r²SCAN+rVV10 gives the reaction O-H* + Ir(MeCp)(chd) → O-Ir(chd)* + MeCpH (Ir(MeCp)(chd) = (1,3-cyclohexadiene)(methylcyclopentadienyl)iridium) at a full inhibitor layer of (dimethylamino)trimethylsilane (bound by SiMe3(NMe2) + H* → SiC3H9* + C2H7N; 0.7 per nm²) on methyl-functionalized amorphous SiO2 (model of SiOCH) with 2.8 Si-CH3/nm² and 1.4 OH/nm² (1.45 nm² cell) (remark: one patch of a glass that a learned potential made; the slab may have a lower form) a Bader charge of the reacting O atom at the transition state of -1.42 e, a Bader charge of the reacting H atom at the transition state of 0.45 e, a Bader charge of the reacting Ir atom at the transition state of 0.66 e and a Bader charge of the reacting C atom at the transition state of -0.20 e. r²SCAN+rVV10 gives the reaction C4H11O3Si* + H* → C4H10 + H2O3Si* at a full inhibitor layer of butyltrihydroxysilane (bound by Si(nBu)(OH)3 + OH* → SiC4H11O3* + H2O; 4.2 per nm²) on a-HfO2 with an OH site density of 6.7 sites/nm² (1.19 nm² cell) (remark: one patch of a glass that a learned potential made; other bonds change too) a Bader charge of the reacting O atom at the transition state of -1.27 e, a Bader charge of the reacting H atom at the transition state of 0.35 e, a Bader charge of the reacting Si atom at the transition state of 3.21 e and a Bader charge of the reacting C atom at the transition state of -0.76 e.